Simulation summary

We ran r²SCAN on an H on metal at interstitial H (charge -1) in InGaZnO4 quenched into the amorphous state at 270 K ps⁻¹ (remark: such values missed their lab check, which had only other elements; a learned potential made the glass; some sites aren't minima in HSE06; some sites include a lasting rearrangement of the glass; most sites probably have a lower form) and found that its site-averaged ²H NMR quadrupolar coupling magnitude C_Q (32 sites) is 0.066 MHz, its ²H C_Q magnitude (min. of 32 sites) is 0.034 MHz, its unsigned quadrupolar coupling C_Q of the ²H nucleus, greatest value among 32 sites is 0.093 MHz, its ²H NQCC (C_Q) magnitude scatter (1σ, N = 32 sites) is 0.015 MHz, its size of the quadrupole coupling C_Q of ²H (mean over the 5 sites where it's bonded to 1 Ga) is 0.076 MHz and its size of the quadrupole coupling C_Q of ²H (mean over the 11 sites where it's bonded to 1 In and 1 Zn) is 0.073 MHz.

We ran PBEsol on rescaled r2SCAN geometries on an unsupported (111) film with a thickness of 0.78 nm, made of RuAl (space group Pm-3m) (9 atomic layers, symmetric Al termination) (remark: not checked against measurements) and found that its energy per atom relative to the bulk crystal at 0 K (excess atoms referenced to Al metal) is 0.442 eV/atom and its excess energy per unit nominal surface area at 0 K with metallic aluminum as the reference for surplus atoms is 2.07 J/m^2.

When C at the Σ19 (331)[1-10] symmetric tilt grain boundary in fcc Cu (one solute atom per 1.11 nm²) is calculated with r²SCAN (remark: only its sign was checked against measurements), the effect of solute on work of separation, per solute atom, Rice-Wang (positive = cohesion-enhancing, negative = embrittling), ground-state solute site on either fracture surface is 0.31 eV and the segregation-induced change in ideal work of fracture per unit area, solute at its most stable site on either fracture surface is 0.04 J/m^2.

We ran HSE06 on r2SCAN geometries on an O atom (bonded to 3 In and 1 Zn; to 3 In without the defect; 3.78 Å from the defect) at interstitial H (charge -1; as H on metal; nearest metals Zn at 1.6 Å, In at 2.1 Å, Ga at 2.7 Å, In at 2.8 Å and In at 3.3 Å) in amorphous In-Ga-Zn oxide (In:Ga:Zn = 2:2:1) (remark: such values missed their lab check; a learned potential made the glass; usually not the lowest form at this charge; includes a lasting rearrangement of the glass) and found that its ¹⁷O C_Q is -3.41 MHz.